DFT results

Sr$_3$AlSb$_3$(010) surface (Cmce, #64), slab: large; the study of adsorption in HSE06+D4 (starting from r²SCAN+rVV10's structures) (remark: at this coverage); adsorption energy of H by HSE06+D4: -1.09 eV
Sr$_3$CdO$_4$(110) surface (Pm$\bar{3}$m, #221); the study of adsorption in HSE06+D4 (starting from r²SCAN's structures) (remark: at this coverage); adsorption energy of H by HSE06+D4: -0.366 eV
CdIn$_4$Sb$_4$Se(11$\bar{2}$0) surface (R3m, #160); the study of adsorption in HSE06+D4 (starting from r²SCAN+rVV10's structures); adsorption energy of H by HSE06+D4: 0.72 eV
L21 Ni$_2$TiGa(110) surface; the study of adsorption in HSE06+D4 (starting from r²SCAN's structures); adsorption energy of H by HSE06+D4: -1.06 eV; adsorption energy of N by HSE06+D4: -2.17 eV; adsorption energy of H less that of N by HSE06+D4: 1.11 eV